LDA run on SnGeS2 (space group Cm, no. 8), under biaxial strain of +1.5% in the (001) plane, other dimensions fixed finished: average nearest-neighbour interatomic distance = 2.607 Å, distance from S to its farthest first-shell neighbor = 2.965 Å
PBE run on Ag2Pt3Ru5 (space group Cmmm, no. 65), uniaxial [100] strain of +3%, laterally clamped finished: average nearest-neighbour interatomic distance = 2.732 Å, shortest center-to-vertex distance in the Pt coordination polyhedron = 2.717 Å, distance from Pt to its farthest first-shell neighbor = 2.827 Å
PBE run on Ga3InN4 (space group P3m1, no. 156), keeping the InAl3N4 lattice finished: average nearest-neighbour interatomic distance = 1.939 Å, ⟨d⟩ from the Ga site to its 4 NNs = 1.947 Å
PBE+D3(BJ) run on WNbS4 (space group P-6m2, no. 187), +2.25% shear deformation between [1-100] and [11-20] finished: average nearest-neighbour interatomic distance = 2.427 Å, shortest center-to-vertex distance in the W coordination polyhedron = 2.412 Å, distance from W to its farthest first-shell neighbor = 2.430 Å
PBEsol run on Sn2PbSrSe6 (space group P4/mmm, no. 123), keeping the BaPbSn2Se6 lattice finished: average nearest-neighbour interatomic distance = 2.824 Å, ⟨d⟩ from the Sr site to its 20 NNs = 4.186 Å
PBE run on ZrSc5N6 (space group C2/m), on the lattice of ZrTi5N6 finished: average nearest-neighbour interatomic distance = 2.154 Å, ⟨d⟩ from the Sc site to its 6 NNs = 2.158 Å
PBE+D3(BJ) run on TiSSe (space group P3m1, no. 156), keeping the ZrSSe lattice finished: average nearest-neighbour interatomic distance = 2.515 Å, ⟨d⟩ from the Ti site to its 6 NNs = 2.544 Å
PBE run on Ni5Fe2Mn3 (space group P4/mmm, no. 123), under biaxial strain of +1.5% in the (001) plane, other dimensions fixed finished: average nearest-neighbour interatomic distance = 2.525 Å, shortest center-to-vertex distance in the Ni coordination polyhedron = 2.476 Å, distance from Ni to its farthest first-shell neighbor = 3.021 Å
LDA run on Y6AlC2Pb (space group P4/mmm, no. 123), under biaxial strain of -3% in the (001) plane, other dimensions fixed finished: average nearest-neighbour interatomic distance = 2.538 Å, shortest center-to-vertex distance in the Y coordination polyhedron = 2.330 Å, distance from Y to its farthest first-shell neighbor = 2.414 Å
r2SCAN run on NbTi2ZrSi8 (space group Pm, no. 6), uniaxial [100] strain of +2%, laterally clamped finished: average nearest-neighbour interatomic distance = 2.530 Å, shortest center-to-vertex distance in the Nb coordination polyhedron = 2.671 Å, distance from Nb to its farthest first-shell neighbor = 2.939 Å
PBEsol run on cubic lanthanum aluminate, uniaxial [001] strain of -3%, laterally clamped finished: average nearest-neighbour interatomic distance = 2.009 Å, shortest center-to-vertex distance in the La coordination polyhedron = 2.624 Å, distance from La to its farthest first-shell neighbor = 2.664 Å
PBE run on NbWO4 (space group Pmmm, no. 47), keeping the WIrO4 lattice finished: average nearest-neighbour interatomic distance = 1.973 Å, ⟨d⟩ from the Nb site to its 6 NNs = 2.028 Å
LDA run on LiSbSe2 (space group Cm), +3% biaxial strain in the (001) plane, other dimensions held finished: average nearest-neighbour interatomic distance = 2.636 Å, shortest center-to-vertex distance in the Sb coordination polyhedron = 2.536 Å, distance from Sb to its farthest first-shell neighbor = 3.126 Å
PBEsol run on SnI2, sheet finished: average nearest-neighbour interatomic distance = 3.163 Å, geometric thickness (center to center of the outermost atoms) = 3.688 Å, lattice constant a = 4.452 Å, ⟨d⟩ from the Sn site to its 6 NNs = 3.163 Å
r2SCAN run on Al2In3Sb5 (space group Imm2, no. 44), keeping the Ga3Al2Sb5 lattice finished: average nearest-neighbour interatomic distance = 2.633 Å, ⟨d⟩ from the In site to its 4 NNs = 2.721 Å
rVV10 run on HfWS2Te2 (space group P3m1, no. 156), keeping the WMoS2Te2 lattice finished: average nearest-neighbour interatomic distance = 2.604 Å, ⟨d⟩ from the Hf site to its 6 NNs = 2.725 Å
PBEsol run on SnLi4H4 (space group I4/m, no. 87) (remark: doubtful) finished: average nearest-neighbour interatomic distance = 1.964 Å, cell parameter along the c axis = 3.778 Å
LDA run on CdK4P2 (space group R-3m, no. 166), uniaxial [0001] strain of +3%, laterally clamped finished: average nearest-neighbour interatomic distance = 2.890 Å, shortest center-to-vertex distance in the P coordination polyhedron = 2.389 Å, distance from P to its farthest first-shell neighbor = 2.389 Å
PBEsol run on Ga2In2P3Sb (space group Pm, no. 6), keeping the In2Ga2As3Sb lattice finished: average nearest-neighbour interatomic distance = 2.515 Å, ⟨d⟩ from the P site to its 4 NNs = 2.539 Å
PBE run on SrPbSn2O6 (space group P4/mmm), on the lattice of SrPbRu2O6 finished: average nearest-neighbour interatomic distance = 2.151 Å, ⟨d⟩ from the Sn site to its 6 NNs = 1.990 Å
PBEsol run on zinc metavanadate (ZnV2O6) (space group C2, no. 5), uniaxial [001] strain of +1.5%, laterally clamped finished: average nearest-neighbour interatomic distance = 1.738 Å, shortest center-to-vertex distance in the V coordination polyhedron = 1.659 Å, distance from V to its farthest first-shell neighbor = 1.662 Å
PBEsol run on GaAlO3 (space group R3m), +2% biaxial strain in the (0001) plane, other dimensions held finished: average nearest-neighbour interatomic distance = 1.926 Å, shortest center-to-vertex distance in the O coordination polyhedron = 1.818 Å, distance from O to its farthest first-shell neighbor = 2.077 Å
PBE run on NbTl3Se4 (space group I-43m, no. 217), keeping the Tl3VSe4 lattice finished: average nearest-neighbour interatomic distance = 2.720 Å, ⟨d⟩ from the Nb site to its 4 NNs = 2.414 Å
LDA run on SnSi2Ge3 (space group P3m1, no. 156), uniaxial [0001] strain of +1%, laterally clamped finished: average nearest-neighbour interatomic distance = 2.423 Å, shortest center-to-vertex distance in the Ge coordination polyhedron = 2.378 Å, distance from Ge to its farthest first-shell neighbor = 2.633 Å
PBE run on Al2ScAs3 (space group P-6m2, no. 187), keeping the ScAl2P3 lattice finished: average nearest-neighbour interatomic distance = 2.551 Å, ⟨d⟩ from the As site to its 6 NNs = 2.581 Å
LDA run on CoNi3Si8 (space group P4/mmm), +1.12% shear strain between [110] and [001] finished: average nearest-neighbour interatomic distance = 2.289 Å, shortest center-to-vertex distance in the Si coordination polyhedron = 2.286 Å, distance from Si to its farthest first-shell neighbor = 2.687 Å
PBE run on HfSrCO (space group R3m, no. 160), under biaxial strain of -2.4% in the (0001) plane, other dimensions fixed finished: average nearest-neighbour interatomic distance = 2.332 Å, shortest center-to-vertex distance in the Hf coordination polyhedron = 2.195 Å, distance from Hf to its farthest first-shell neighbor = 2.391 Å
PBEsol run on Cr3TiSi4 (space group R3), on the lattice of Cr3MnSi4 finished: average nearest-neighbour interatomic distance = 2.300 Å, ⟨d⟩ from the Ti site to its 13 NNs = 2.603 Å
PBE run on MgCaF4 (space group Cmmm, no. 65), uniaxial [100] strain of +3.6%, laterally clamped finished: average nearest-neighbour interatomic distance = 2.103 Å, shortest center-to-vertex distance in the Ca coordination polyhedron = 2.286 Å, distance from Ca to its farthest first-shell neighbor = 2.288 Å
PBE run on PbZrSr2O6 (space group Pmm2, no. 25), keeping the Sr2ZrTiO6 lattice finished: average nearest-neighbour interatomic distance = 2.136 Å, ⟨d⟩ from the Pb site to its 5 NNs = 2.050 Å
PBE run on MgGeO3 (space group R-3), on the lattice of MgSiO3 finished: average nearest-neighbour interatomic distance = 1.856 Å, ⟨d⟩ from the Ge site to its 6 NNs = 1.882 Å
PBE run on Zn2Hg2Cd3Te7 (space group R3m, no. 160), under biaxial strain of +2.25% in the (0001) plane, other dimensions fixed finished: average nearest-neighbour interatomic distance = 2.830 Å, shortest center-to-vertex distance in the Zn coordination polyhedron = 2.694 Å, distance from Zn to its farthest first-shell neighbor = 2.826 Å